{"formula": "KLaTi2O6", "sg": "P4/mmm", "xc": "r²SCAN", "lattice constant a [Å]": 3.906, "lattice constant c [Å]": 7.839, "density [g/cm³]": 5.133, "mean distance to the nearest neighbour [Å]": 2.101}
{"formula": "C10H6Se2", "sg": "P-1", "xc": "HSE06+D3", "lattice constant a [Å]": 5.730, "lattice constant b [Å]": 7.945, "lattice constant c [Å]": 10.00, "density [g/cm³]": 2.145, "mean distance to the nearest neighbour [Å]": 1.237, "shortest distance from Se to its first shell of neighbours [Å]": 1.869}